Simulation summary

(100)-oriented defect chalcopyrite Al2ZnSe4 surface, top layer a half-occupied layer of Se, then ZnAl2, from the bulk band edges by r²SCAN => ionization energy 7.1 eV
(100)-oriented CuAu-I AlGaAs2 surface, top layer AlAs, then GaAs, from the bulk band edges by HSE => ionization energy 5.5 eV
(100)-oriented Al2PbO4 surface (Ama2), top layer AlO, then O, from the bulk band edges by r²SCAN => ionization energy 7.2 eV
(001)-oriented PdSe2O6 surface (P2_1/c), top layer a half-occupied layer of O, then a half-occupied layer of O and Se, from the bulk band edges by HSE => ionization energy 8.4 eV
(110)-oriented CuCa2F8 surface (C2/m), top layer F, then Ca, from the bulk band edges by HSE (remark: The electron affinity lies outside the usual range, so it may be wrong) => ionization energy 8.8 eV
(10-1)-oriented SnSrSiS4 surface (P2_1/m), top layer Sr, then S, from the bulk band edges by r²SCAN => ionization energy 5.2 eV
(10-1)-oriented double perovskite UNiSr2O6 surface, top layer a half-occupied layer of O, then a half-occupied layer of O and O, from the bulk band edges by r2SCAN+U => ionization energy 5.7 eV
(001)-oriented GaInAg2Te4 surface (I-42m), top layer a half-occupied layer of Ag, then 2 Te, from the bulk band edges by HSE => ionization energy 4.9 eV
(01-12)-oriented Cr2S3O12 surface (R-3), top layer O, then O and O, from the bulk band edges by r2SCAN+U => ionization energy 8.7 eV
Zn2Si2SbAs3 (C2), (11-1) surface, ending in SiAs over ZnAs, from the bulk band edges by HSE => ionization energy 5.2 eV
(001)-oriented orthorhombic ScLaO3 surface (Pnma), top layer 2 O, then O, from the bulk band edges by HSE => ionization energy 6.5 eV
(02-21)-oriented IrSrBa3O6 surface (R-3c), top layer O, then BaSrO (out of BaSrO2) and O, from the bulk band edges by HSE => ionization energy 3.1 eV
(010)-oriented Hg2MgTe3 surface (Cc), top layer Hg2Te2, then MgHgTe2, from the bulk band edges by r2SCAN+rVV10 => ionization energy 5.4 eV
(100)-oriented Nb2MgO6 surface (P4_2/mnm), top layer 3 O, then MgNb2, from the bulk band edges by HSE => ionization energy 8.7 eV
(100)-oriented SrCuSe2O6 surface (C2/c), top layer O, then Se, from the bulk band edges by HSE => ionization energy 7.3 eV
LaLuO3 (Pnma), (001) surface, ending in 2 O over O, from the bulk band edges by r²SCAN => ionization energy 5.1 eV
(110)-oriented IrRuBiBa3O9 surface (Cc), top layer BaBi0.5 (out of Ba2Bi2), then O and 2 O, from the bulk band edges by HSE => ionization energy 3.8 eV
calcium ferrite (Fe2CaO4), (100) facet, top layer Ca, then O, from the bulk band edges by HSE => ionization energy 5.2 eV
LaAsTe (Pnma), (102) surface, ending in half a plane of As over As, from the bulk band edges by r2SCAN+rVV10 => ionization energy 5.1 eV
(10-13)-oriented Ba3BO3As surface (P6_3/mmc), top layer a half-occupied layer of As, then BaO3, from the bulk band edges by r²SCAN => ionization energy 3.3 eV
(0001)-oriented NZP-type CaTi4P6O24 surface, top layer Ti, then 3 O, from the bulk band edges by HSE => ionization energy 9.8 eV
(112)-oriented GeSiO4 surface (I-4), top layer O, then 2 O, from the bulk band edges by r²SCAN => ionization energy 9.9 eV
(001)-oriented SnSCNF surface (Pnma), top layer S, then SnC, from the bulk band edges by HSE => ionization energy 6.2 eV
Bi3GaS6 (Cmc21), (010) surface, ending in 2 S over S, from the bulk band edges by r2SCAN+rVV10 => ionization energy 6.5 eV